Computed values

According to r2SCAN+rVV10//rev-vdW-DF2, the decomposition CH2CH* → CH2* + CH* on CuAl(001) in its η2 phase (Al/Cu-terminated, axes b < c < a) (remark: the same calculation in rev-vdW-DF2 missed its lab check) has a forward activation barrier from the adsorbed reactant of 1.49 eV. At the G0W0@ωB97X-D3(BJ)//ωB97X-D3(BJ) level, gaseous ZrCl4(CO) (name: carbonyltetrachlorozirconium) (remark: not checked against measurements) shows an E_B of occupied level 7 (numbered from the HOMO, degenerate levels grouped) of 13.3 eV, an E_B of occupied level 8 (numbered from the HOMO, degenerate levels grouped) of 13.6 eV, an E_B of occupied level 9 (numbered from the HOMO, degenerate levels grouped) of 16.4 eV, an E_B of occupied level 10 (numbered from the HOMO, degenerate levels grouped) of 18.1 eV, an E_B of occupied level 11 (numbered from the HOMO, degenerate levels grouped) of 20.9 eV and an E_B of occupied level 12 (numbered from the HOMO, degenerate levels grouped) of 24.6 eV. According to LAK on r2SCAN geometries, an O atom (bonded to 3 Ga; 3.62 Å from the defect) at an O vacancy holding one H (charge -1; as H on metal; the missing O was bonded to 1 In and 2 Ga; nearest metals Ga at 1.8 Å, In at 2.1 Å, Ga at 2.4 Å, In at 3.0 Å and Ga at 3.6 Å) in a-In-Ga-O (cation ratio In:Ga = 1:2) (remark: such values missed their lab check; a learned potential made the glass; it may ionize in a larger cell; metals trap two of the electrons, and in HSE06 such forms are almost never as stable as charge +1) has a ¹⁷O C_Q of 5.88 MHz. At the HSE06 (relaxed in HSE06) level, interstitial H in amorphous In-W-Zn oxide (In:W:Zn = 3:1:2) (155-atom sample no. 2) (remark: a learned potential made the glass; not checked against measurements; the RPA puts such levels lower in energy) shows a (+1/-1) CTL below the CBM (minimum-energy site for each charge, hydridic H only at -1) of -0.23 eV and a depth of the thermodynamic transition level ε(+1/-1) below the CBM, using the most stable site for each charge of 0.28 eV. At the r2SCAN on HSE06 geometries level, a pair made of beryllium replacing silicon and scandium replacing silicon (BeSi–ScSi) in 4H-SiC (4H polytype, charge -2, spin 1/2, on the hexagonal site of Si and the quasi-cubic site of Si, about Cs symmetry, nucleus: Sc with 5 C at 2.10 to 2.79 Å, part of the defect, 2.11 Å from the atom with the most spin) shows an atomic spin population (Voronoi partitioning) of 0.106 electrons. According to RPBE//r2SCAN+rVV10, the ligand transfer F* + Si(CH3)3(NMe2) → NMe2* + SiF(CH3)3, which hands NMe2 to a top Ga atom (originally bonded to 3 F and 2 O) on fluorinated β-Ga2O3(010) with 11.6 F/nm² (cell area 1.37 nm²) (remark: not checked against measurements; includes a rearrangement after desorption; the surface is metastable, as it has a lower form) has a product desorption energy of -1.51 eV. At the RPBE//rev-vdW-DF2 level, the reaction Rh(acac)3* → Rh(CH3C(O)CHC(CH2)O)(acac)2* + H* on Rh(111) precovered with 3.2 C2H5 per nm² (1.57 nm² cell, acac: acetylacetonate) (remark: the reactant is unbound in this method, so this means little) shows a forward activation barrier from the adsorbed reactant of 0.65 eV. According to HSE06, the oxygen vacancy with added nitrogen near the interface between Al2O3 and (001) silicon (depth 0.2 Å into a-Al2O3 above interface 1, the upper Si(001) face) (remark: one site in one model) has a total spin moment in charge state 0 of 1 Bohr magnetons, a N–Si bond length, the shortest bond of the N atom, in charge state 0 of 1.686 Å, an IAO charge on the nitrogen atom (q = 0) of -1.11 e and a Hirshfeld spin population of the most spin-polarized atom, N, charge state 0 of 0.06 Bohr magnetons. According to harmonic transition-state theory on RPBE//rev-vdW-DF2, the reaction N2H4* + F* → NH2NH* + HF* on Mo(321) precovered with 10.8 F per nm² (1.11 nm² cell) has a lg(k_rev/s⁻¹) at 300 °C, site-normalised, unit coverages of 5.8. According to r2SCAN, the F-for-O substitution in amorphous Ga-Zn oxide with 2 Ga to every 1 Zn (on a threefold-coordinated O site with Ga neighbors at 1.87, 1.90 and 1.94 Å in the pristine host) (remark: a learned potential made the glass; not checked against measurements; one site in one model) has a Fermi level, counted upwards from the conduction band minimum, at which the ion takes two electrons and parts into a neutral O vacancy and a distant ion (charge +1) of 0.22 eV. According to DD-r2SCAN, P on Si's site next to interstitial H in Si2N2O (Cmc21) (in its lowest form at each charge) (remark: not checked against measurements) has a lowest of the three principal elastic dipole components, charge -2, Fermi level pinned to the VBM (positive = lattice dilation) of 12.1 eV, an intermediate principal double-force moment of the defect (elastic dipole, positive = expansive), charge -2, Fermi level at the top of the valence band of 15.8 eV and a largest eigenvalue of the defect force-dipole tensor at charge -2, with the Fermi level at the valence band edge (positive when the defect expands the lattice) of 22.9 eV. At the harmonic transition-state theory on rev-vdW-DF2 level, the reaction Ti(cyclo[CCHCHCHCH])Cl3* → TiCl3* + cyclo[CCHCHCHCH]* on Si/Ti-terminated C54-TiSi2(131) (axes a < b < c) (remark: this method missed its lab check on barriers; an adsorbate's ring lies on the surface, and has nearly left its metal; close to its periodic image, so may depend on the cell's size; the saddle has no imaginary mode on a rigid slab; the barrier may be too low, as DFT didn't follow the whole path; the saddle is mainly another motion than the bond's breaking) shows a lg(k_fwd/s⁻¹) at 200 °C of 1.1, a lg(k_fwd/s⁻¹) at 300 °C of 3.2 and a lg(k_fwd/s⁻¹) at 400 °C of 4.6. At the PBEsol on HSE06 geometries level, mercury replacing gallium (HgGa) in Ga1 N1 (charge 0, spin 1/2, about Cs symmetry, nucleus: N with 3 Ga at 1.90 to 1.92 Å and 1 Hg at 2.18 Å, 3.59 Å from the atom with the most spin, mean of 2 alike) shows a ¹⁴N Fermi contact hyperfine constant of 1.25 MHz, an axial part b of the ¹⁴N hyperfine interaction (A∥ = a_iso + 2b) of 2.87 MHz, a quadrupolar coupling constant C_Q for nitrogen-14 of 0.43 MHz and an atomic spin population (Voronoi partitioning) of 0.056 electrons. According to rev-vdW-DF2, the reaction TaH2(NH2)Cp2* → TaH(NH2)Cp2* + H* on N-terminated ε-TaN(10-11) (remark: this method missed its lab check; an H atom lies under the surface at this top, so a lower path may exist) has a forward activation barrier from the adsorbed reactant of 0.73 eV. According to PBEsol ΔSCF on r2SCAN+rVV10 geometries, an N atom (in C4H10N; bonded to 2 C, and to Si of the surface) of reacted SiH2(NEt2)2 (split into C4H12NSi (on Si) and C4H10N (on Si)) on bare Si(100) in the p(2×2) buckled-dimer reconstruction (surface concentration Γ = 0.42 nm⁻²) (remark: its lab check passed, but had no case like this; other products may be lower) has a N 1s binding energy (referenced to the vacuum level of the adsorbate-free surface, calibrated to one measured line) of 402.97 eV. According to r2SCAN, Se_P at the In core of the 30° Shockley partial dislocation in In1 P1 (No. 216) (Burgers vector 1/6⟨112⟩, line along ⟨110⟩, glide plane (111), core structure: glide set, with its core atoms paired along the line, one defect per 16.7 Å of line) has a nearest-neighbor distance of Se at the dislocation core, charge state +1 of 2.70 Å, a Loewdin partial charge of the selenium atom at the dislocation core, for overall defect charge +1 of -0.20 e, a separation between the most favourable binding site and the centre of the dislocation core in charge state +1 of 2.5 Å and an excess Voronoi cell volume in the defect-free core at its preferred segregation site (charge state +1) of 0.0 %.